{"formula": "monoclinic ZrO2", "sg": "P21/c", "case": "Nb on Zr's site next to Si on Zr's site, charge 0, spin 1/2, about C1 symmetry, nucleus: Zr with 7 O at 2.03 to 2.36 Å, 3.5 Å from the atom with the most spin", "xc": "DD-PBE0 on HSE06 geometries", "remark": "hardly checked against measurements for such a metal; the isotropic part is numerically unsure by about 3 MHz; the isotropic part lacks core polarization", "isotropic hyperfine parameter a for zirconium-91 [MHz]": -5.89}
{"formula": "Mn on the Al sublattice at the Σ7 (321)[-111] symmetric tilt GB of CsCl-ordered NiAl", "case": "area per solute atom of 0.92 nm²", "xc": "RPBE", "remark": "not checked against measurements", "Rice-Wang strengthening energy per solute atom (positive = strengthening, negative = embrittling), solute left at its as-cleaved site [eV]": 0.21}
{"formula": "magnesium oxide", "case": "point defect As_Mg, charge-neutral paramagnetic centers with 1 unpaired electron, N_def = 1×10^20 cm^-3", "xc": "HSE06 (partly with r²SCAN force constants) + T-matrix and Boltzmann transport", "remark": "the same calculation in r2SCAN missed its lab check; leaves out scattering by the defect's spin or reorientation", "average defect scattering rate of 2 THz phonons from the force-constant difference alone [ns⁻¹]": 1.0, "average defect scattering rate of 3 THz phonons from the force-constant difference alone [ns⁻¹]": 5.9, "average defect scattering rate of 4 THz phonons from the force-constant difference alone [ns⁻¹]": 24, "average defect scattering rate of 6 THz phonons from the force-constant difference alone [ns⁻¹]": 100, "average defect scattering rate of 8 THz phonons from the force-constant difference alone [ns⁻¹]": 110, "average defect scattering rate of 12 THz phonons from the force-constant difference alone [ns⁻¹]": 160}
{"formula": "amorphous Y2Si2O7", "case": "reaction Si-O + NH3 → Si-NH2 + H-O of one molecule with one Si-O bond, at one 1.61 Å bond picked for a low transition state, with the attacked Si bonded to 4 O, and the leaving O to 1 Si and 2 Y at angles of 88° and 141° to the bond, at the transition state", "xc": "r²SCAN+rVV10", "remark": "a learned potential made the glass; other bonds change too; the highest of 2 saddles; the attacked bond doesn't fully break", "partial charge of the attacked silicon from Bader analysis [e]": 3.17, "partial charge (Bader) on the leaving O [e]": -1.50, "Bader charge q of the N from the incoming molecule [e]": -1.47, "transferred-H Bader charge [e]": 0.68}
{"formula": "AlN(0001) with a 3:4 ratio of adsorbed F to top-layer Al", "case": "Al atom (bonded to 2 C and Cl, and to F of the surface) of intact adsorbed AlMe2Cl, coverage = 1.00/nm2", "xc": "HSE06 ΔSCF on r²SCAN+rVV10 geometries", "remark": "its lab check passed, but had no case like this; the slab has an unscreened polarization field; the slab's own field lowers the top's lines by roughly 0.55 eV against the substrate's; at best metastable, as a reacted form is lower; a bond of the surface opens", "ΔBE(Al 2p3/2) vs. the substrate peak [eV]": 1.12}
{"formula": "silicon", "case": "(Cr_i–Sn_Si) defect complex, charge +1, spin 5/2, about C2v symmetry, nucleus: Si with 4 Si at 2.33 to 2.42 Å and 1 Cr at 2.48 Å, 2.48 Å from the atom with the most spin, mean of 2 alike", "xc": "HSE06", "remark": "the isotropic part lacks core polarization", "smallest-magnitude principal value of the ²⁹Si hyperfine tensor [MHz]": 7.01, "intermediate-magnitude principal value of the ²⁹Si hyperfine tensor [MHz]": 7.52, "largest-magnitude principal component of A(²⁹Si) [MHz]": 9.21}
{"formula": "a 4-layer stack of GaSe in AbbA CaaC AbbA BaaB stacking", "case": "sites lettered from the bottom, anions in capitals", "xc": "rev-vdW-DF2", "remark": "not checked against measurements; sensitive to the choice of valence shells", "van der Waals gap between the facing atomic planes of layers 1 and 2 from the bottom [Å]": 3.210, "van der Waals gap between the facing atomic planes of layers 2 and 3 from the bottom [Å]": 3.206, "van der Waals gap between the facing atomic planes of layers 3 and 4 from the bottom [Å]": 3.240}
{"formula": "N on Si's site near the interface of SiO2 on Si(001) (model 3)", "case": "7.3 Å into the Si from interface 1", "xc": "r2SCAN", "remark": "one site in one model; shallow levels aren't counted", "q(EF = E_VBM), Si [e]": 1, "q(EF = EC), Si [e]": -1}
{"formula": "Si3Ge:Tl (P-4m2, 4.17% of Si sites, [Tl] = 1.5×10²¹ cm⁻³)", "case": "long-range-ordered alloy, q = 0 dopant with periodic images, nearest neighbors 2 Si and 2 Ge, r2SCAN lattice of the undoped host, site point group mm2", "xc": "r2SCAN", "remark": "not checked against measurements; another form is close in energy, and other methods may prefer it", "stress-free strain along c [%]": 0.667, "eigenstrain perpendicular to the c axis [%]": 0.632, "(Δa/a)/N_dopant [Å3]": 4.27, "calculated ΔEg from dopant-induced strain only [eV]": 0.041}
{"formula": "the reaction 3 HfI4(g) + 4 (CH3)2NNH2(g) → Hf3N4(s) + 4 CH3NCH2(g) + 12 HI(g)", "xc": "r²SCAN+rVV10//rev-vdW-DF2", "remark": "this method missed its lab check, putting depositions too far uphill", "electronic reaction energy ΔEr [eV]": 5.70, "reaction free energy ΔG(T = 200 °C, pi = 1 bar for each gas) [eV]": -1.90, "reaction free energy ΔG(T = 300 °C, pi = 1 bar for each gas) [eV]": -3.08, "reaction free energy ΔG(T = 400 °C, pi = 1 bar for each gas) [eV]": -4.27}
{"formula": "hafnium silicate", "sg": "I41/amd", "case": "K_i migration, path: the lowest for long-range travel along one line, charge +1", "xc": "r2SCAN", "remark": "not checked against measurements", "migration energy Em at ΔV/V0 = -1.5% (hydrostatic) [eV]": 0.066, "migration energy Em at ΔV/V0 = +1.5% (hydrostatic) [eV]": 0.037, "migration barrier Em (ε_biaxial = -2%, (001) plane) [eV]": 0.096, "migration barrier Em (ε_biaxial = +2%, (001) plane) [eV]": 0.014, "Em under [100] uniaxial stress at -1% strain (most favourable orientation) [eV]": 0.054, "Em under [100] uniaxial stress at +1% strain (most favourable orientation) [eV]": 0.044}
{"formula": "α-phase Ga2O3 (space group R-3c) with 3.12% of the Ga atoms replaced by Hf (1.3×10²¹ cm⁻³)", "case": "periodic neutral impurities, r2SCAN lattice of the undoped host, spin-orbit coupling neglected", "xc": "TASK on r²SCAN geometries", "remark": "the same calculation in HSE06 missed its lab check", "calculated change in Eg on adding as many electrons to the undoped host in jellium [eV]": -0.036, "electron optical effective mass (undoped host, same electron concentration, jellium background) [mₑ]": 0.445, "bare plasma energy of the jellium-doped host at the same electron density [eV]": 2.00}